DFT results

With GGA-PBEsol, we obtain for InGa5N5As [P3m1, no. 156] a lowest Γ-point phonon frequency excluding acoustic modes (imaginary reported as negative) of 42.51 cm⁻¹.
Calculations on Y2MoNbSi2 [P-4m2, no. 115] with GGA-PBEsol yield a lowest Γ-point phonon frequency excluding acoustic modes (imaginary reported as negative) of 133.1 cm⁻¹.
Calculations on PdAuZn [Cm, no. 8] (-0.75% isotropic strain within the (001) plane) with r²SCAN yield a lowest Γ-point phonon frequency excluding acoustic modes (imaginary reported as negative) of 69.66 cm⁻¹.
Calculations on CoPt8 [I4/mmm, no. 139] (+0.75% isotropic strain within the (001) plane) with MEAM (force field) yield a lowest Γ-point phonon frequency excluding acoustic modes (imaginary reported as negative) of 98.78 cm⁻¹.